Computed values

| Crystal | Case | Method | Remark | Result |
|---|---|---|---|---|
| Si(111), with one Cl on each top Si atom | etch step (*Si)2SiCl2 + F2(g) → (*Si)SiCl2F + *SiF (F2 breaking the Si-Si back bond; once the site has reacted with 1 Cl2), 1.15 nm² cell | RPBE//r2SCAN+rVV10 | not checked against measurements; an adsorbed atom starts beneath the surface; includes the strain of a crowded layer | adsorption energy before reaction (negative if bound) 0.08 eV; reaction energy (from the separated reactants to the product, at the best site found) -6.71 eV |
| OH-terminated α-cristobalite SiO$_{2}$(101), 4.9 single SiOH/nm² | reaction O-H* + InMe3 → O-InMe2* + CH4 (first ligand exchange), A = 1.63 nm² per surface cell | RPBE//r2SCAN+rVV10 | not checked against measurements | adsorption energy before reaction (negative if bound) 0.04 eV; reaction energy (from the separated reactants to the separated products) -1.14 eV; reaction energy (from the separated reactants to the adsorbed products, before desorption) -1.05 eV; desorption energy of the gaseous product -0.09 eV |